Calculated properties

Calculations on the gas-phase reaction WOCl4(PH3) → WOCl4 + PH3 with a collision-limit estimate on ωB97M(2)//PBE0-D3(BJ) (remark: not checked against measurements) yield a log₁₀ of the upper-bound high-pressure-limit rate coefficient in s⁻¹ at 200 °C of 12.0 and a log₁₀ of the upper-bound high-pressure-limit rate coefficient in s⁻¹ at 300 °C of 12.9.

With DFT (r2SCAN), we obtain for an O atom (bonded to 2 In and 2 Zn; 2.36 Å from the defect) at an O vacancy (charge +2; the missing O was bonded to 2 In, 1 Ga and 1 Zn; nearest metals Ga at 1.6 Å, Zn at 1.9 Å, In at 2.5 Å, In at 2.7 Å and In at 3.3 Å) in amorphous mixed oxide of indium, gallium and zinc in the atomic proportions 2:1:2 (remark: such values missed their lab check; a learned potential made the glass; includes a lasting rearrangement of the glass) a C_Q (e²qQ/h) of ¹⁷O of -3.07 MHz and a η (EFG) of 0.73.

With r²SCAN molecular dynamics, we obtain for the recoil ejection of GeCl from the surface of initially bare Ge(100), with buckled dimers (p(2×2)), then modified (added HCl: 0.8 per nm²) (kick along the outward normal to the group GeCl as a whole, which has 3 Ge-Ge bonds to the surface and whose Ge lies 2.04 Å below the highest atom, 1.28 nm² cell at 0 K, one trajectory after a recoil of 6.716 eV) a force on GeCl at 16.19 fs (positive back toward the surface) of 2.64 eV/Å, a force on GeCl at 31.59 fs (positive back toward the surface) of 3.18 eV/Å, a force on GeCl at 51.39 fs (positive back toward the surface) of 1.88 eV/Å, a force on GeCl at 73.39 fs (positive back toward the surface) of 1.35 eV/Å, a force on GeCl at 99.79 fs (positive back toward the surface) of 1.18 eV/Å and a force on GeCl at 128.39 fs (positive back toward the surface) of 0.99 eV/Å.

With B3LYP-D4/C-PCM, we obtain for SiF$_3$-N(SiH$_3$)$_2$ (silicon nitride cluster model) + HF$_2$⁻ in water at the first intermediate of Si-N cleavage (2 further explicit waters, etchant at 1 mol/L, associative path; at this point: adduct) a silicon–nitrogen separation along the bond to the leaving group of 1.733 Å.